- cubic yttrium(III) oxide [Ia-3], Bi on the Y site, charge -1, spin 1/2, on the Y site with 6 O at a mean 2.28 Å, about C3 symmetry, nucleus: Y with 6 O at 2.19 to 2.38 Å, 3.56 Å from the atom with the most spin, mean of 3 alike: HSE06 hybrid DFT (remark: this charge is never the stable one; the isotropic part lacks core polarization) isotropic ⁸⁹Y hyperfine coupling a 0.45 MHz, axial ⁸⁹Y hyperfine coupling b (A∥ = a + 2b) -0.33 MHz
- monoclinic HfO2 [P21/c], Y on Hf's site next to Y on Hf's site, charge -1, spin 1/2, about C1 symmetry, nucleus: Y with 7 O at 2.17 to 2.34 Å, part of the defect, 2.33 Å from the atom with the most spin: r2SCAN on HSE06 geometries (remark: a lower, rearranged state exists; the isotropic part lacks core polarization) isotropic ⁸⁹Y hyperfine coupling a 4.08 MHz, axial ⁸⁹Y hyperfine coupling b (A∥ = a + 2b) 0.15 MHz
- w-aluminium nitride, Y on the Al site paired with Ga on the Al site, charge +1, spin 1/2, about C1 symmetry, nucleus: Y with 5 N at 2.14 to 2.85 Å, part of the defect, 2.2 Å from the atom with the most spin: r2SCAN on HSE06 geometries (remark: the isotropic part lacks core polarization) isotropic ⁸⁹Y hyperfine coupling a -3.77 MHz, axial ⁸⁹Y hyperfine coupling b (A∥ = a + 2b) -13.2 MHz